Q: What does r²SCAN give for an O atom (bonded to 3 Ga; 3.04 Å from the defect) at interstitial H (charge -1; as a hydroxyl; nearest metals Ga at 2.5 Å, Ga at 2.5 Å, Ga at 2.8 Å, Ga at 2.9 Å and In at 3.0 Å) in amorphous-phase InGaZnO4 (remark: such values missed their lab check; a learned potential made the glass; metals trap two of the electrons, and in HSE06 such forms are almost never as stable as charge +1; includes a lasting rearrangement of the glass)?
A: The ¹⁷O quadrupolar coupling constant C_Q is 3.85 MHz and the quadrupolar asymmetry is 0.76.